Simulation summary

crystal & space group & system & method & result \\
\hline
Ge$_3$S$_2$Te$_4$ & P3m1 & -1% (0001) biaxial strain & HSE & computed band gap 0.0 eV \\
XeC$_2$O$_4$F$_2$ & C2/m & 6 GPa & SCAN+rVV10 & computed band gap 3.1 eV \\
HfSiC$_2$ & R3m & - & r²SCAN & lattice constant a 3.301 Å; lattice constant c 66.51 Å; density 7.322 g/cm³; mean distance to the nearest neighbour 1.981 Å; shortest distance from Si to its first shell of neighbours 1.877 Å; longest distance from Si to its first shell of neighbours 1.999 Å \\
BeZn$_5$S$_4$Te$_2$ & R3 & - & TASK & onset of strong absorption (10 per μm) 4.316 eV; reflectance at 589 nm 17.12 %; refractive index at 589 nm 2.412; extinction coefficient at 589 nm 0.000; refractive index at 193 nm 2.858; extinction coefficient at 193 nm 1.685 \\